The (001) surface of In3Te [Pnma] (12.9 Å film) was studied in BEEF-vdW (remark: doubtful: it includes the strain energy of another functional's geometry), where its surface energy equals 0.25 J/m².
CaPdSeO6 [P312, no. 149] was studied in HSE06, where its theoretical band gap equals 3.56 eV.